{"compound": "B2 NiAl", "space_group": "Pm-3m", "system": "-2% uniaxial strain along [110]", "method": "PBEsol+DMFT", "largest paramagnetic-state d-shell local moment at long times [μ_B]": 0.041, "max. instantaneous d moment [μ_B]": 0.928, "quasi-particle mass in units of the bare band mass": 1.152}